When an orthorhombic Hf3AlN(001)/hexagonal InGaO3(0001) stack is calculated with r2SCAN+rVV10 (remark: this method failed a lab check: work of separation), the separation work is 3.63 J/m^2.